Calculated properties

| formula | symmetry | system | functional | remark | result |
|---|---|---|---|---|---|
| AuTl2 | I4/mcm | r2SCAN structure | r2SCAN+SOC | - | ballistic conductance per area (across the (001) plane) 0.384 ×10¹⁵ S/m²; ballistic conductance per area (across the (100) plane) 0.449 ×10¹⁵ S/m²; ballistic conductance per area (across the (110) plane) 0.454 ×10¹⁵ S/m²; ballistic conductance per area (across the (101) plane) 0.401 ×10¹⁵ S/m²; ballistic conductance per area (across the (111) plane) 0.417 ×10¹⁵ S/m² |
| B11 TiCu | - | - | HSE06 | not checked against measurements | ballistic conductance per area (across the (001) plane) 0.405 ×10¹⁵ S/m²; ballistic conductance per area (across the (100) plane) 0.683 ×10¹⁵ S/m²; ballistic conductance per area (across the (110) plane) 0.643 ×10¹⁵ S/m²; ballistic conductance per area (across the (101) plane) 0.646 ×10¹⁵ S/m²; ballistic conductance per area (across the (111) plane) 0.624 ×10¹⁵ S/m²; ballistic conductance per area (mean over all planes) 0.599 ×10¹⁵ S/m² |
| L21 Pd₂ScAl | - | r2SCAN structure | LAK | the lattice has imaginary phonons at 295 K in one or more functionals | ballistic conductance per area (across the (001) plane) 0.687 ×10¹⁵ S/m²; ballistic conductance per area (across the (110) plane) 0.786 ×10¹⁵ S/m²; ballistic conductance per area (across the (111) plane) 0.853 ×10¹⁵ S/m² |
| K3Au5Pb | Imma | r2SCAN structure, axes a < c < b | PBEsol | - | ballistic conductance per area (across the (001) plane) 0.134 ×10¹⁵ S/m²; ballistic conductance per area (across the (100) plane) 0.229 ×10¹⁵ S/m²; ballistic conductance per area (across the (010) plane) 0.113 ×10¹⁵ S/m²; ballistic conductance per area (across the (110) plane) 0.225 ×10¹⁵ S/m²; ballistic conductance per area (across the (101) plane) 0.209 ×10¹⁵ S/m²; ballistic conductance per area (across the (011) plane) 0.131 ×10¹⁵ S/m² |
| Mg2Cu | Fddd | r2SCAN structure, axes a < b < c | r2SCAN | - | ballistic conductance per area (across the (001) plane) 0.477 ×10¹⁵ S/m²; ballistic conductance per area (across the (100) plane) 0.590 ×10¹⁵ S/m²; ballistic conductance per area (across the (010) plane) 0.533 ×10¹⁵ S/m²; ballistic conductance per area (across the (110) plane) 0.568 ×10¹⁵ S/m²; ballistic conductance per area (across the (101) plane) 0.584 ×10¹⁵ S/m²; ballistic conductance per area (across the (011) plane) 0.518 ×10¹⁵ S/m² |
| orthorhombic LaRh | #63 | r2SCAN structure, axes a < c < b | r2SCAN+SOC | - | ballistic conductance per area (across the (001) plane) 0.289 ×10¹⁵ S/m²; ballistic conductance per area (across the (100) plane) 0.241 ×10¹⁵ S/m²; ballistic conductance per area (across the (010) plane) 0.185 ×10¹⁵ S/m²; ballistic conductance per area (across the (110) plane) 0.238 ×10¹⁵ S/m²; ballistic conductance per area (across the (101) plane) 0.265 ×10¹⁵ S/m²; ballistic conductance per area (across the (011) plane) 0.287 ×10¹⁵ S/m² |
| CuS2 | Pnnm | r2SCAN structure, axes c < a < b | HSE06 | - | ballistic conductance per area (across the (111) plane) 0.619 ×10¹⁵ S/m² |
| orthorhombic BaPb | #63 | r2SCAN structure, axes c < a < b | r2SCAN+SOC | - | ballistic conductance per area (across the (111) plane) 0.141 ×10¹⁵ S/m² |
| YRuSi | Pnma | r2SCAN structure, axes b < a < c | HSE06 | - | ballistic conductance per area (across the (001) plane) 0.396 ×10¹⁵ S/m²; ballistic conductance per area (across the (100) plane) 0.285 ×10¹⁵ S/m²; ballistic conductance per area (across the (010) plane) 0.489 ×10¹⁵ S/m²; ballistic conductance per area (across the (110) plane) 0.449 ×10¹⁵ S/m²; ballistic conductance per area (across the (101) plane) 0.344 ×10¹⁵ S/m²; ballistic conductance per area (across the (011) plane) 0.483 ×10¹⁵ S/m² |
| orthorhombic CaCd₂ | #74 | r2SCAN structure, axes a < b < c | LAK | - | ballistic conductance per area (across the (001) plane) 0.504 ×10¹⁵ S/m²; ballistic conductance per area (across the (100) plane) 0.479 ×10¹⁵ S/m²; ballistic conductance per area (across the (010) plane) 0.515 ×10¹⁵ S/m²; ballistic conductance per area (across the (110) plane) 0.498 ×10¹⁵ S/m²; ballistic conductance per area (across the (101) plane) 0.505 ×10¹⁵ S/m²; ballistic conductance per area (across the (011) plane) 0.520 ×10¹⁵ S/m² |
| WRh3 | P63/mmc | r2SCAN structure | r2SCAN+SOC | - | ballistic conductance per area (across the (0001) plane) 0.756 ×10¹⁵ S/m²; ballistic conductance per area (across the (10-10) plane) 0.631 ×10¹⁵ S/m²; ballistic conductance per area (across the (11-20) plane) 0.622 ×10¹⁵ S/m²; ballistic conductance per area (across the (10-11) plane) 0.768 ×10¹⁵ S/m² |
| orthorhombic Li₄Ba₃Bi₄ | #71 | r2SCAN structure, axes a < b < c | r2SCAN+SOC | without dispersion, so weakly bound layers or chains may lie too far apart | ballistic conductance per area (across the (001) plane) 0.0339 ×10¹⁵ S/m²; ballistic conductance per area (across the (100) plane) 0.0824 ×10¹⁵ S/m²; ballistic conductance per area (across the (010) plane) 0.0984 ×10¹⁵ S/m²; ballistic conductance per area (across the (110) plane) 0.0923 ×10¹⁵ S/m²; ballistic conductance per area (across the (101) plane) 0.0799 ×10¹⁵ S/m²; ballistic conductance per area (across the (011) plane) 0.0947 ×10¹⁵ S/m² |
| MgCuSn | F-43m | - | r2SCAN | not checked against measurements | ballistic conductance per area (across the (001) plane) 0.704 ×10¹⁵ S/m²; ballistic conductance per area (across the (110) plane) 0.686 ×10¹⁵ S/m²; ballistic conductance per area (across the (111) plane) 0.713 ×10¹⁵ S/m²; ballistic conductance per area (mean over all planes) 0.701 ×10¹⁵ S/m² |
| tetragonal Zr₃Te | #82 | r2SCAN structure | HSE06 | - | ballistic conductance per area (across the (001) plane) 0.112 ×10¹⁵ S/m²; ballistic conductance per area (across the (100) plane) 0.172 ×10¹⁵ S/m²; ballistic conductance per area (across the (110) plane) 0.175 ×10¹⁵ S/m²; ballistic conductance per area (across the (101) plane) 0.131 ×10¹⁵ S/m²; ballistic conductance per area (across the (111) plane) 0.142 ×10¹⁵ S/m² |
| SrNiIn4 | Cmcm | r2SCAN structure, axes a < c < b | PBEsol | - | ballistic conductance per area (across the (001) plane) 0.442 ×10¹⁵ S/m²; ballistic conductance per area (across the (100) plane) 0.557 ×10¹⁵ S/m²; ballistic conductance per area (across the (010) plane) 0.369 ×10¹⁵ S/m²; ballistic conductance per area (across the (110) plane) 0.551 ×10¹⁵ S/m²; ballistic conductance per area (across the (101) plane) 0.529 ×10¹⁵ S/m²; ballistic conductance per area (across the (011) plane) 0.444 ×10¹⁵ S/m² |
| hexagonal HfBe₅ | #191 | r2SCAN structure | LAK | - | ballistic conductance per area (across the (0001) plane) 0.349 ×10¹⁵ S/m²; ballistic conductance per area (across the (10-10) plane) 0.437 ×10¹⁵ S/m²; ballistic conductance per area (across the (11-20) plane) 0.434 ×10¹⁵ S/m²; ballistic conductance per area (across the (10-11) plane) 0.406 ×10¹⁵ S/m² |
| orthorhombic LiCaSi₂ | #62 | r2SCAN structure, axes b < a < c | LAK | - | ballistic conductance per area (across the (001) plane) 0.185 ×10¹⁵ S/m²; ballistic conductance per area (across the (100) plane) 0.202 ×10¹⁵ S/m²; ballistic conductance per area (across the (010) plane) 0.364 ×10¹⁵ S/m²; ballistic conductance per area (across the (110) plane) 0.355 ×10¹⁵ S/m²; ballistic conductance per area (across the (101) plane) 0.193 ×10¹⁵ S/m²; ballistic conductance per area (across the (011) plane) 0.352 ×10¹⁵ S/m² |
| orthorhombic Sc₄NCl₆ | #55 | r2SCAN structure, axes c < a < b | PBEsol | - | ballistic conductance per area (across the (111) plane) 0.256 ×10¹⁵ S/m² |
| CeCo4B4-type YRh₄B₄ | - | r2SCAN structure | r2SCAN | - | ballistic conductance per area (across the (001) plane) 0.435 ×10¹⁵ S/m²; ballistic conductance per area (across the (100) plane) 0.577 ×10¹⁵ S/m²; ballistic conductance per area (across the (110) plane) 0.547 ×10¹⁵ S/m²; ballistic conductance per area (across the (101) plane) 0.572 ×10¹⁵ S/m²; ballistic conductance per area (across the (111) plane) 0.562 ×10¹⁵ S/m² |
| Zr2Au | I4/mmm | r2SCAN structure | LAK | the lattice has imaginary phonons at 295 K in one or more functionals | ballistic conductance per area (across the (001) plane) 0.329 ×10¹⁵ S/m²; ballistic conductance per area (across the (100) plane) 0.383 ×10¹⁵ S/m²; ballistic conductance per area (across the (110) plane) 0.377 ×10¹⁵ S/m²; ballistic conductance per area (across the (101) plane) 0.378 ×10¹⁵ S/m²; ballistic conductance per area (across the (111) plane) 0.376 ×10¹⁵ S/m² |
| hcp Zn | P63/mmc | r2SCAN structure | LAK | - | ballistic conductance per area (across the (0001) plane) 0.818 ×10¹⁵ S/m²; ballistic conductance per area (across the (10-10) plane) 0.680 ×10¹⁵ S/m²; ballistic conductance per area (across the (11-20) plane) 0.724 ×10¹⁵ S/m²; ballistic conductance per area (across the (10-11) plane) 0.737 ×10¹⁵ S/m² |
| ruthenium | - | r2SCAN structure | r2SCAN | - | ballistic conductance per area (across the (0001) plane) 1.68 ×10¹⁵ S/m²; ballistic conductance per area (across the (10-10) plane) 1.42 ×10¹⁵ S/m²; ballistic conductance per area (across the (11-20) plane) 1.47 ×10¹⁵ S/m²; ballistic conductance per area (across the (10-11) plane) 1.62 ×10¹⁵ S/m² |
| orthorhombic FeAl₆ | #63 | r2SCAN structure, axes b < a < c | HSE06 | - | ballistic conductance per area (across the (111) plane) 0.358 ×10¹⁵ S/m² |
| Ni2In-type Zr₂Al | - | r2SCAN structure | LAK | - | ballistic conductance per area (across the (0001) plane) 0.696 ×10¹⁵ S/m²; ballistic conductance per area (across the (10-10) plane) 0.497 ×10¹⁵ S/m²; ballistic conductance per area (across the (11-20) plane) 0.498 ×10¹⁵ S/m²; ballistic conductance per area (across the (10-11) plane) 0.585 ×10¹⁵ S/m² |